First-principles data

compound & symmetry & method & remark & ω$_{max}$(Γ) [cm^-1] \\
\hline
Mg6Cu16Si7-type Hf$_{6}$Ni$_{16}$Ge$_{7}$ & - & r²SCAN & without LO-TO splitting & 321 \\
BaTiF5 & C2/c & r2SCAN+U & without LO-TO splitting & 569 \\
BaAl4O7 & Pnma & r²SCAN & without LO-TO splitting & 974 \\
MgAl2Se4 & R-3m & r2SCAN+rVV10 & without LO-TO splitting & 480 \\